According to r2SCAN, ordered Si1.5Ge0.5C (space group P2) (remark: doubtful: the average over energy may be far from the value at the Fermi level itself, and can even change the other way) has an electronic density of states near the Fermi level (within about 0.4 eV) of 0.073 states/eV per atom.